Within HSE06+SOC, In<sub>0.5</sub>Al<sub>0.3125</sub>Ga<sub>0.1875</sub>P/GaAs, (110) orientation, at the in-plane lattice constant of GaAs is found to have a band offset CBM(second layer) − CBM(first layer) of -0.300 eV.
Bi<sub>2</sub>IrSc<sub>4</sub> [No. 140] was studied in r²SCAN, where its Ir-site V<sub>zz</sub> equals -21.0 ×10²¹ V/m² and its EFG asymmetry parameter η at the Ir site equals 0.00.
Sc3Mg3IrGe2 [P-62m] was studied in r²SCAN, where its Ir-site V<sub>zz</sub> equals 14.3 ×10²¹ V/m², its EFG asymmetry parameter η at the Ir site equals 0.00, its size of the Ir NMR quadrupolar coupling C<sub>Q</sub> equals 282 MHz and its highest pure quadrupole resonance frequency of iridium equals 141 MHz.
Within r²SCAN+rVV10, CsCeHgBr6 [#149] is found to have a Hg-site V<sub>zz</sub> of -2.60 ×10²¹ V/m² and an EFG asymmetry parameter η at the Hg site of 0.00.
Within r²SCAN, the a-Sc<sub>0.7</sub>Al<sub>0.3</sub>O<sub>1.5</sub>/SiGe<sub>3</sub> insulator-semiconductor interface (remark: a learned potential made the glass; this method failed its lab check) is found to have a density ρ of the insulating film of 3.483 g/cm³ and a high-frequency dielectric constant of the insulator of 3.746.
amorphous Sb<sub>17</sub>Se<sub>83</sub> was studied in r²SCAN+rVV10, where its average coordination number Z equals 2.190 and its per-atom formation energy equals -0.019 eV per atom.
Within r²SCAN, TiRhAu [Cmcm] is found to have an Au-site V<sub>zz</sub> of 12.3 ×10²¹ V/m², an EFG asymmetry parameter η at the Au site of 0.83, a size of the Au NMR quadrupolar coupling C<sub>Q</sub> of 163 MHz and a highest pure quadrupole resonance frequency of gold of 90.4 MHz.
N-type carriers in AgYO<sub>2</sub> [No. 194] was studied in HSE06+SOC, where its highest power factor normalised by the relaxation time at 900 K equals 21 ×10¹⁰ W/(m K² s).
Within r²SCAN with HSE06 band edges, a Sb-on-Pd antisite defect (Sb<sub>Pd</sub>) in PdLaSbO<sub>6</sub> [No. 149] (atomic chemical potentials pinned by the products of host decomposition) (remark: further charges may be stable) is found to have a formation energy with the Fermi level at midgap of -0.68 eV.
Within DD-RSH-CAM, substitutional La on the W site (La<sub>W</sub>) in 2H-WS<sub>2</sub> [No. 194] (remark: further charges may be stable) is found to have an acceptor ionization energy (0/−) of 0.40 eV, an E<sub>c</sub> − ε(0/−) of 1.21 eV, an ε(−/2−) − E<sub>v</sub> of 0.80 eV and an E<sub>c</sub> − ε(−/2−) of 0.81 eV.
GeSi<sub>3</sub> [No. 115] was studied in r²SCAN (remark: signs depend on the cell's orientation), where its Pockels tensor component r<sub>13</sub> equals -0.02 pm/V and its Pockels tensor component r<sub>51</sub> equals -0.01 pm/V.
Within HSE06+SOC, MoW<sub>7</sub>Se<sub>16</sub> [No. 187] is found to have a Seebeck coefficient S (undoped, DOS scattering, 600 K) of 372 μV K⁻¹.